Within r²SCAN+rVV10, antipolar orthorhombic (Pbca) ZrO2 with Se on 1.56% of the anion sites (no external stress, supercell composition Zr₃₂O₆₃Se) (remark: not checked against measurements) is found to have a smallest of the three pseudocubic lattice parameters of 5.057 Å, a length of the middle pseudocubic axis of 5.098 Å and a largest of the three pseudocubic cell lengths of 5.284 Å.
Within HSE, charge-compensated Ag-doped tetragonal HfO₂ (P42/nmc) with Ag on 6.25% of cation sites and vacancies on 4.69% of O sites (fully relaxed, single Hf₃₀Ag₂O₆₁ SQS) (remark: not checked against measurements; the tetragonal cell is distorted, and is tetragonal only on average) is found to have a smallest of the three pseudocubic lattice parameters of 5.099 Å, a length of the middle pseudocubic axis of 5.102 Å and a largest of the three pseudocubic cell lengths of 5.142 Å.
Mg-substituted Pbca Hf₀.₂₅Zr₀.₇₅O₂ (antipolar orthorhombic), Mg/(all cations) = 3.12%, compensating O vacancy site fraction = 1.56% (fully relaxed, single Zr₂₄Hf₇MgO₆₃ SQS) was studied in r²SCAN+rVV10 (remark: not checked against measurements), where its smallest of the three pseudocubic lattice parameters equals 5.021 Å, its length of the middle pseudocubic axis equals 5.086 Å and its largest of the three pseudocubic cell lengths equals 5.242 Å.
N,H-codoped monoclinic HfO₂ (P21/c) with N on 3.12% and H on 3.12% of anion sites (no external stress, supercell composition Hf₃₂O₆₀N₂H₂) was studied in r²SCAN (remark: not checked against measurements), where its smallest of the three pseudocubic lattice parameters equals 5.123 Å, its length of the middle pseudocubic axis equals 5.173 Å and its largest of the three pseudocubic cell lengths equals 5.300 Å.
Within HSE, (La, P) co-doped monoclinic Hf₀.₅Zr₀.₅O₂ (P21/c) with 3.12% La and 3.12% P on the cation sites (fully relaxed, single Hf₁₅Zr₁₅LaPO₆₄ SQS) (remark: not checked against measurements) is found to have a smallest of the three pseudocubic lattice parameters of 5.173 Å, a length of the middle pseudocubic axis of 5.176 Å and a largest of the three pseudocubic cell lengths of 5.349 Å.
Within r²SCAN, antipolar orthorhombic (Pbca) HfO2 with Sr on 6.25% of the cation sites and Mo on 6.25% of the cation sites (stress-free, one quasi-random Hf28Sr2Mo2O64 cell) (remark: not checked against measurements) is found to have a smallest of the three pseudocubic lattice parameters of 5.038 Å, a length of the middle pseudocubic axis of 5.096 Å and a largest of the three pseudocubic cell lengths of 5.241 Å.
Within r²SCAN, HfO₂ in the orthorhombic Pbcn structure with 6.25% La on the cation sublattice and 1.56% charge-compensating vacancies on the O sublattice (lattice-matched to the polar phase's (001) plane under -1% biaxial strain, own minimum-energy orientation, cation disorder from a single Hf₃₀La₂O₆₃ SQS) (remark: not checked against measurements) is found to have a smallest of the three pseudocubic lattice parameters of 5.006 Å, a length of the middle pseudocubic axis of 5.228 Å and a largest of the three pseudocubic cell lengths of 5.693 Å.
Sn-substituted Pbca Hf₀.₅Zr₀.₅O₂ (antipolar orthorhombic), Sn/(all cations) = 6.25% (lattice-matched to the polar phase's (001) plane under -2% biaxial strain, own minimum-energy orientation, cation disorder from a single Hf₁₅Zr₁₅Sn₂O₆₄ SQS) was studied in r²SCAN+rVV10 (remark: not checked against measurements), where its smallest of the three pseudocubic lattice parameters equals 4.936 Å, its length of the middle pseudocubic axis equals 5.150 Å and its largest of the three pseudocubic cell lengths equals 5.240 Å.
Ga-substituted Pbca ZrO₂ (antipolar orthorhombic), Ga/(all cations) = 6.25%, compensating O vacancy site fraction = 1.56% (lattice-matched to the polar phase's (001) plane under +3% biaxial strain, own minimum-energy orientation, cation disorder from a single Zr₃₀Ga₂O₆₃ SQS) was studied in r²SCAN (remark: not checked against measurements), where its smallest of the three pseudocubic lattice parameters equals 4.913 Å, its length of the middle pseudocubic axis equals 5.214 Å and its largest of the three pseudocubic cell lengths equals 5.439 Å.
Within DFT-LDA, antipolar o-HfO₂ (Pbca) with 9.38% of cation sites occupied by Y and 9.38% by P (fully relaxed, single Hf₂₆Y₃P₃O₆₄ SQS) (remark: not checked against measurements) is found to have a smallest of the three pseudocubic lattice parameters of 5.008 Å, a length of the middle pseudocubic axis of 5.059 Å and a largest of the three pseudocubic cell lengths of 5.184 Å.
Within DFT-LDA, antipolar o-HfO₂ (Pbca) with 6.25% of cation sites occupied by La and 6.25% by Ta (lattice-matched to the polar phase's (001) plane under 0% biaxial strain, own minimum-energy orientation, cation disorder from a single Hf₂₈La₂Ta₂O₆₄ SQS) (remark: not checked against measurements) is found to have a smallest of the three pseudocubic lattice parameters of 4.991 Å, a length of the middle pseudocubic axis of 5.017 Å and a largest of the three pseudocubic cell lengths of 5.203 Å.
Within r²SCAN+rVV10, Ba-substituted Pbca Hf₀.₅Zr₀.₅O₂ (antipolar orthorhombic), Ba/(all cations) = 6.25%, compensating O vacancy site fraction = 3.12% (lattice-matched to the polar phase's (001) plane under -2% biaxial strain, own minimum-energy orientation, cation disorder from a single Hf₁₅Zr₁₅Ba₂O₆₂ SQS) (remark: not checked against measurements) is found to have a smallest of the three pseudocubic lattice parameters of 4.934 Å, a length of the middle pseudocubic axis of 5.191 Å and a largest of the three pseudocubic cell lengths of 5.296 Å.
Within DFT-LDA, (Al, V) co-doped monoclinic ZrO₂ (P21/c) with 3.12% Al and 3.12% V on the cation sites (fully relaxed, single Zr₃₀AlVO₆₄ SQS) (remark: not checked against measurements) is found to have a smallest of the three pseudocubic lattice parameters of 5.068 Å, a length of the middle pseudocubic axis of 5.139 Å and a largest of the three pseudocubic cell lengths of 5.249 Å.
Al-substituted Pbca ZrO₂ (antipolar orthorhombic), Al/(all cations) = 12.5%, compensating O vacancy site fraction = 3.12% (lattice-matched to the polar phase's (001) plane under -2% biaxial strain, own minimum-energy orientation, cation disorder from a single Zr₂₈Al₄O₆₂ SQS) was studied in r²SCAN (remark: not checked against measurements), where its smallest of the three pseudocubic lattice parameters equals 4.936 Å, its length of the middle pseudocubic axis equals 5.162 Å and its largest of the three pseudocubic cell lengths equals 5.206 Å.
t-phase HfO₂ (space group P42/nmc) with 3.12 cation% La and 3.12 cation% P (fully relaxed, single Hf₃₀LaPO₆₄ SQS) was studied in r²SCAN+rVV10 (remark: not checked against measurements; the tetragonal cell is distorted, and is tetragonal only on average), where its smallest of the three pseudocubic lattice parameters equals 5.069 Å, its length of the middle pseudocubic axis equals 5.075 Å and its largest of the three pseudocubic cell lengths equals 5.194 Å.
Within r²SCAN, Hf₀.₅Zr₀.₅O₂ in the tetragonal P42/nmc phase with 3.12% anion-site N substitution and compensating vacancies on 1.56% of the O sites (lattice-matched to the polar phase's (111) plane under -2% biaxial strain, own minimum-energy orientation, cation disorder from a single Hf₁₆Zr₁₆O₆₁N₂ SQS) (remark: not checked against measurements; the tetragonal cell has distorted in this method) is found to have a smallest of the three pseudocubic lattice parameters of 5.145 Å, a length of the middle pseudocubic axis of 5.160 Å and a largest of the three pseudocubic cell lengths of 5.241 Å.
t-phase HfO₂ (space group P42/nmc) with 12.5 cation% Sc and 6.25 cation% Mo (fully relaxed, single Hf₂₆Sc₄Mo₂O₆₄ SQS) was studied in HSE (remark: not checked against measurements; the tetragonal cell is distorted, and is tetragonal only on average), where its smallest of the three pseudocubic lattice parameters equals 5.056 Å, its length of the middle pseudocubic axis equals 5.078 Å and its largest of the three pseudocubic cell lengths equals 5.176 Å.
neodymium-doped HfO₂ in the polar Pca2_1 phase, Nd on 6.25% of cation sites with compensating V_O on 1.56% of O sites (lattice-matched to the polar phase's (001) plane under 0% biaxial strain, own minimum-energy orientation, cation disorder from a single Hf₃₀Nd₂O₆₃ SQS) was studied in r²SCAN+rVV10 (remark: not checked against measurements), where its smallest of the three pseudocubic lattice parameters equals 5.041 Å, its length of the middle pseudocubic axis equals 5.083 Å and its largest of the three pseudocubic cell lengths equals 5.258 Å.
antipolar o-HfO₂ (Pbca) with 3.12% of cation sites occupied by Ba and 6.25% by Nb (fully relaxed, single Hf₂₉Nb₂BaO₆₄ SQS) was studied in DFT-LDA (remark: not checked against measurements), where its smallest of the three pseudocubic lattice parameters equals 4.965 Å, its length of the middle pseudocubic axis equals 5.020 Å and its largest of the three pseudocubic cell lengths equals 5.191 Å.
Sr:HfO₂, monoclinic P21/c, with Sr on 3.12% of cation sites, compensating V_O on 1.56% and uncompensated V_O on 1.56% of O sites (fully relaxed, single Hf₃₁SrO₆₂ SQS) was studied in DFT-LDA (remark: not checked against measurements), where its smallest of the three pseudocubic lattice parameters equals 5.050 Å, its length of the middle pseudocubic axis equals 5.153 Å and its largest of the three pseudocubic cell lengths equals 5.212 Å.
Within DFT-LDA, monoclinic (P21/c) Hf0.5Zr0.5O2 with La on 3.12% of the cation sites and H on 1.56% of the anion sites (stress-free, one quasi-random Zr16Hf15LaO63H cell) (remark: not checked against measurements) is found to have a smallest of the three pseudocubic lattice parameters of 5.086 Å, a length of the middle pseudocubic axis of 5.174 Å and a largest of the three pseudocubic cell lengths of 5.236 Å.
antipolar orthorhombic (Pbca) ZrO2 with uncompensated vacancies on 3.12% of the O sites (clamped to the polar phase's (111) plane at -2% biaxial strain, in its own lowest orientation, Zr32O62 cell) was studied in r²SCAN (remark: not checked against measurements), where its smallest of the three pseudocubic lattice parameters equals 5.017 Å, its length of the middle pseudocubic axis equals 5.043 Å and its largest of the three pseudocubic cell lengths equals 5.232 Å.
Within GGA-PBEsol, monoclinic (P21/c) ZrO2 with Pr on 12.5% of the cation sites and compensating vacancies on 3.12% of the O sites (stress-free, one quasi-random Zr28Pr4O62 cell) (remark: not checked against measurements) is found to have a smallest of the three pseudocubic lattice parameters of 5.196 Å, a length of the middle pseudocubic axis of 5.253 Å and a largest of the three pseudocubic cell lengths of 5.340 Å.
monoclinic (P21/c) Hf0.25Zr0.75O2 with Ga on 6.25% of the cation sites and compensating vacancies on 1.56% of the O sites (stress-free, one quasi-random Zr23Hf7Ga2O63 cell) was studied in r²SCAN+rVV10 (remark: not checked against measurements), where its smallest of the three pseudocubic lattice parameters equals 5.125 Å, its length of the middle pseudocubic axis equals 5.179 Å and its largest of the three pseudocubic cell lengths equals 5.302 Å.
Within DFT-LDA, ZrO₂ with the antipolar Pbca structure (on a (011) polar-phase template at +3% epitaxial strain, each phase in its own minimum-energy orientation) (remark: not checked against measurements) is found to have a smallest of the three pseudocubic lattice parameters of 4.993 Å, a length of the middle pseudocubic axis of 5.059 Å and a largest of the three pseudocubic cell lengths of 5.370 Å.
Sc-substituted Pbca ZrO₂ (antipolar orthorhombic), Sc/(all cations) = 12.5%, compensating O vacancy site fraction = 3.12% (lattice-matched to the polar phase's (111) plane under 0% biaxial strain, own minimum-energy orientation, cation disorder from a single Zr₂₈Sc₄O₆₂ SQS) was studied in DFT-LDA (remark: not checked against measurements), where its smallest of the three pseudocubic lattice parameters equals 4.986 Å, its length of the middle pseudocubic axis equals 5.057 Å and its largest of the three pseudocubic cell lengths equals 5.171 Å.
6.25 cat.% Al-doped tetragonal (P42/nmc) ZrO₂ with charge-compensating vacancies on 1.56% of the oxygen sites and the dopants filling consecutive cation planes perpendicular to the c axis of the polar phase (no external stress, supercell composition Zr₃₀Al₂O₆₃) was studied in DFT-LDA (remark: not checked against measurements), where its smallest of the three pseudocubic lattice parameters equals 5.013 Å, its length of the middle pseudocubic axis equals 5.023 Å and its largest of the three pseudocubic cell lengths equals 5.095 Å.
Within GGA-PBEsol, beryllium-doped Hf₀.₅Zr₀.₅O₂ in the polar Pca2_1 phase, Be on 3.12% of cation sites with compensating V_O on 1.56% of O sites (lattice-matched to the polar phase's (111) plane under +2% biaxial strain, own minimum-energy orientation, cation disorder from a single Zr₁₆Hf₁₅BeO₆₃ SQS) (remark: not checked against measurements) is found to have a smallest of the three pseudocubic lattice parameters of 5.081 Å, a length of the middle pseudocubic axis of 5.099 Å and a largest of the three pseudocubic cell lengths of 5.273 Å.
polar orthorhombic (Pca21) HfO2 with Al on 6.25% of the cation sites and Nb on 6.25% of the cation sites (clamped to the polar phase's (001) plane at 0% biaxial strain, in its own lowest orientation, one quasi-random Hf28Al2Nb2O64 cell) was studied in r²SCAN+rVV10 (remark: not checked against measurements), where its smallest of the three pseudocubic lattice parameters equals 4.979 Å, its length of the middle pseudocubic axis equals 5.022 Å and its largest of the three pseudocubic cell lengths equals 5.235 Å.
monoclinic (P21/c) Hf0.5Zr0.5O2 with N on 3.12% of the anion sites and F on 3.12% of the anion sites (stress-free, one quasi-random Hf16Zr16O60N2F2 cell) was studied in r²SCAN (remark: not checked against measurements), where its smallest of the three pseudocubic lattice parameters equals 5.150 Å, its length of the middle pseudocubic axis equals 5.198 Å and its largest of the three pseudocubic cell lengths equals 5.324 Å.
Within r²SCAN, antipolar orthorhombic ZrO₂ (Pbca) with 3.12 cat.% Y, 3.12 cat.% Gd and charge-compensating oxygen vacancies (1.56% of O sites) (fully relaxed, single Zr₃₀YGdO₆₃ SQS) (remark: not checked against measurements) is found to have a smallest of the three pseudocubic lattice parameters of 5.063 Å, a length of the middle pseudocubic axis of 5.128 Å and a largest of the three pseudocubic cell lengths of 5.283 Å.
antipolar o-HfO₂ (Pbca) with 6.25% of cation sites occupied by Y and 6.25% by Nb (lattice-matched to the polar phase's (001) plane under -2% biaxial strain, own minimum-energy orientation, cation disorder from a single Hf₂₈Y₂Nb₂O₆₄ SQS) was studied in DFT-LDA (remark: not checked against measurements), where its smallest of the three pseudocubic lattice parameters equals 4.889 Å, its length of the middle pseudocubic axis equals 5.085 Å and its largest of the three pseudocubic cell lengths equals 5.187 Å.